Calculations on a surface Ti atom (bonded to 5 N, and to 2 C of the adsorbate; 0.3 Å above the adsorbate-free surface's top heavy atom) beside intact adsorbed tricarbonyl(2,3-dimethylbutadiene)ruthenium on clean (100) surface of TiN (at a coverage of 0.86/nm²) with RPBE ΔSCF on r²SCAN+rVV10 geometries (remark: its lab check passed, but had no case like this) yield a XPS chemical shift of Ti 2p3/2 from the substrate component of 0.12 eV.
Calculations on a surface Ti atom (bonded to H and 8 Si; level with the adsorbate-free surface's top heavy atom) beside intact adsorbed SiHMe3 on clean C54-TiSi₂(001) slab (at a coverage of 0.64/nm²) with RPBE ΔSCF on r²SCAN+rVV10 geometries (remark: its lab check passed, but had no case like this; the thin slab distorts; the surface is metastable, as it has a lower form; at best metastable, as a reacted form is lower) yield a XPS chemical shift of Ti 2p3/2 from the substrate component of 0.40 eV.